Calculated properties

Fe3Mn6GeSi2 (P-3m1, #164), -1.5% biaxial strain in the (0001) plane by LAK → net spin moment 1.96 Bohr magnetons per atom
InGaAsSb (Pm, #6), -1.5% biaxial strain in the (010) plane by PET-MAD-S 1.6 (machine-learned potential) → volume 28.1 Å³/atom
Si5C (P3m1, #156) by DFT-PBEsol → volume 16.6 Å³/atom
CuNi7 (Fm-3m, #225) by DFT-PBEsol → volume 10.5 Å³/atom
Cd4Se3Te (Cm), +1.12% shear strain between [010] and [100] by WC → conduction-band effective mass 0.05 mₑ
ordered Ta0.25Nb0.75N (Pmm2, #25), -3% biaxial strain in the (001) plane by DFT-r2SCAN → density of electronic states g(E) within roughly 0.2 eV on either side of the Fermi level 0.167 states/eV per atom
Rb3Au3Sb2 (R-3m, #166), -2.25% uniaxial strain along [0001], other dimensions held by HSE06@PBE → calculated bandgap 1.62 eV
Ca2TiCrO6 (P4/mmm, #123), at 12 GPa by DFT-r2SCAN → net spin moment 0.20 Bohr magnetons per atom
Ti5SiN8 (F-43m, #216), +2% biaxial strain in the (001) plane, other dimensions held by mBJ → calculated bandgap 1.11 eV
TiTaCr2C2 (P4mm, #99) by SevenNet-0 (machine-learned potential) → E_form -0.53 eV per atom
double perovskite LiSr2ReO6 (Fm-3m, #225) by DFT-PBEsol → shear modulus (VRH average) 58.60 GPa, E_Hill 147.9 GPa, c11 163.5 GPa, c12 73.52 GPa, c44 69.91 GPa
Sc2PBr (Ima2, #46), on the lattice of In2PBr by DFT-PBEsol → density of electronic states g(E) within roughly 0.4 eV on either side of the Fermi level 0.947 states/eV per atom